Within LAK on r²SCAN geometries, a Ga atom (bonded to 4 O; 2.81 Å from the defect) at interstitial H (charge -1; as a hydroxyl; nearest metals In at 2.5 Å, Zn at 2.6 Å, In at 2.6 Å, Ga at 2.8 Å and Zn at 2.8 Å) in amorphous InGaZnO₄ cooled from the melt at 3 K/ps (remark: such values missed their lab check; a learned potential made the glass; it may ionize in a larger cell; metals trap two of the electrons, and in HSE06 such forms are almost never as stable as charge +1) is found to have a ⁷¹Ga quadrupole coupling C_Q (eQV_zz/h) of 22.4 MHz.